Computed values

compound, system, method, remark, result
dried a-SiO₂ slab with a free OH coverage of 1.4 nm⁻² and strained Si exposed at the surface, "C atom (in C6H10; bonded to 2 C, and to Si of the surface) of reacted 3-hexyne (inserted into a surface Si-O bond), surface coverage 0.69 nm⁻²", PBEsol ΔSCF on r2SCAN+rVV10 geometries, "its lab check passed, but had no case like this; one small patch, and a learned potential made the glass; the surface is metastable, as it has a lower form; other products may be lower", "C 1s core ionization energy (relative to the vacuum level of the surface with no adsorbate, calibrated using one experimental peak) 289.46 eV"
Mo(110) (clean surface), "C atom (in C4H10Al; bonded to 2 H, C and Al, and to Mo of the surface) of reacted AlEt3 (split into C4H10Al (on Mo) and C2H5 (on Mo)), surface coverage 0.89 nm⁻²", PBEsol ΔSCF on r2SCAN+rVV10 geometries, "its lab check passed, but had no case like this; other products may be lower", C 1s core-level binding energy relative to EF (calibrated against one experimental peak) 283.74 eV
"hydroxylated monoclinic HfO₂(-111) surface (2.3 terminal OH/nm², 2.3 bridging OH/nm²)", "C atom (bonded to 3 H and C; one of 2 alike) of intact adsorbed Hf(MeCp)2Me(OMe), surface coverage 0.76 nm⁻²", r2SCAN ΔSCF on r2SCAN+rVV10 geometries, "its lab check passed, but had no case like this", "C 1s core ionization energy (relative to the vacuum level of the surface with no adsorbate, calibrated using one experimental peak) 289.80 eV"
"Ru(0001), with a quarter layer of O in hcp hollows (2×2)", "C atom (bonded to 3 H and N; C-N 1.41 Å; one of 2 alike) of intact adsorbed SiMe2(NMe2)2, coverage 0.99 per nm²", PBEsol ΔSCF on r2SCAN+rVV10 geometries, "its lab check passed, but had no case like this", C 1s core-level binding energy relative to EF (calibrated against one experimental peak) 285.10 eV
β-Si3N4(0001) with 6.0 NH2 and 6.0 NH per nm², "C atom (in C6H16HfN2; bonded to 2 H, N and C; one of 2 alike) of the adsorbed product of the step N-H* + N-Hf(NEtMe)3* → (N)2Hf(NEtMe)2* + HNEtMe (earlier: Hf(NEtMe)4 binds at N-H and loses NEtMe as HNEtMe), coverage 0.67 per nm²", HSE06 ΔSCF on r2SCAN+rVV10 geometries, "its lab check passed, but had no case like this; the product may have lower forms", "C 1s core ionization energy (relative to the vacuum level of the surface with no adsorbate, calibrated using one experimental peak) 289.43 eV"
"bare Si(100), with buckled dimers (p(2×2))", "C atom (bonded to H and 2 C) of intact adsorbed hexafluoroacetylacetone (enol), coverage 0.85 per nm²", HSE06 ΔSCF on r2SCAN+rVV10 geometries, "its lab check passed, but had no case like this; less sure, as electrons probably drifted into a level that the hole pulls down", "C 1s core ionization energy (relative to the vacuum level of the surface with no adsorbate, calibrated using one experimental peak) 289.79 eV"